Simulation summary

At the HSE06@PBE level, Vac_H[0] in CsKHCl (P4mm) (32-atom simulation cell) shows a calculated largest eigenvalue gap in the neighborhood of the Fermi level of 2.509 eV, a calculated HOMO-LUMO gap of 0.881 eV, a net spin magnetic moment per cell of 1 μ_B and a largest on-site spin moment of 0.012 μ_B.

At the PBE level, the (1 1 0) face of Fe₂CoNi (P4/mmm) (8.2 Å thick film) shows a density of states within about 0.2 eV of the Fermi energy of 0.770 states/eV per atom, a spin polarization ratio near the Fermi energy of -64.65 % and a largest on-site spin moment of 2.924 μ_B.

At the PBE level, Mn substituting for Cu in RbCuO (I4/mmm) (1 in 12) (remark: doubtful: it includes the strain energy of another functional's geometry) shows a substitution energy of -0.26 eV.

According to LDA, a film with its surfaces parallel to the (110) planes of GaAlN₂ (around 10 Å thick, {100} surface in the parent cubic setting, substitutional In on the outermost Al sites) has a WF of 3.60 eV.